DFT results

## cesium manganese oxide Cs2Mn6O7 (No. 136)
PBE+U results
cell volume per atom: 15.9 Å3/atom

## mercury cadmium telluride Hg2CdTe3 (No. 44)
Stillinger-Weber (force field) results
cell volume per atom: 33.8 Å3/atom